1. Ru₅Si₃ (ruthenium silicide) (space group Pbam): DFT-r2SCAN critical temperature for superconductivity with Coulomb parameter μ* = 0.10 5.8 K, critical temperature for superconductivity with Coulomb parameter μ* = 0.16 2.9 K
2. CaBi intermetallic (space group P6₃/mmc): PBEsol+SOC critical temperature for superconductivity with Coulomb parameter μ* = 0.10 0.00 K, critical temperature for superconductivity with Coulomb parameter μ* = 0.16 0.00 K
3. Y₄Pd₃Cu intermetallic (space group Pmm2): DFT-r2SCAN critical temperature for superconductivity with Coulomb parameter μ* = 0.10 0.00 K, critical temperature for superconductivity with Coulomb parameter μ* = 0.16 0.00 K
4. ScRhSi (space group Pnma): DFT-r2SCAN critical temperature for superconductivity with Coulomb parameter μ* = 0.10 0.00 K, critical temperature for superconductivity with Coulomb parameter μ* = 0.16 0.00 K
5. Y6Mg23Ga (space group Fm-3m): DFT-r2SCAN critical temperature for superconductivity with Coulomb parameter μ* = 0.10 0.00 K, critical temperature for superconductivity with Coulomb parameter μ* = 0.16 0.00 K
6. MgAu₂Ga intermetallic (space group P6₃/mmc): PBEsol+SOC critical temperature for superconductivity with Coulomb parameter μ* = 0.10 0.00 K, critical temperature for superconductivity with Coulomb parameter μ* = 0.16 0.00 K
7. PtCu3 (space group Pm-3m): DFT-r2SCAN critical temperature for superconductivity with Coulomb parameter μ* = 0.10 0.00 K, critical temperature for superconductivity with Coulomb parameter μ* = 0.16 0.00 K
8. Zr5GeSb3 (space group P63/mcm): DFT-r2SCAN critical temperature for superconductivity with Coulomb parameter μ* = 0.10 0.63 K, critical temperature for superconductivity with Coulomb parameter μ* = 0.16 0.00 K
9. BaMg2Si2 (space group I4/mmm): DFT-r2SCAN critical temperature for superconductivity with Coulomb parameter μ* = 0.10 0.00 K, critical temperature for superconductivity with Coulomb parameter μ* = 0.16 0.00 K
10. Ru (space group P6₃/mmc): DFT-r2SCAN critical temperature for superconductivity with Coulomb parameter μ* = 0.10 12 K, critical temperature for superconductivity with Coulomb parameter μ* = 0.16 7.9 K
11. MgPdBi intermetallic (space group F4̄3m): PBEsol+SOC critical temperature for superconductivity with Coulomb parameter μ* = 0.10 0.00 K, critical temperature for superconductivity with Coulomb parameter μ* = 0.16 0.00 K
12. Sr2ZnSn3 (space group P63/mmc): PBEsol+SOC critical temperature for superconductivity with Coulomb parameter μ* = 0.10 0.00 K, critical temperature for superconductivity with Coulomb parameter μ* = 0.16 0.00 K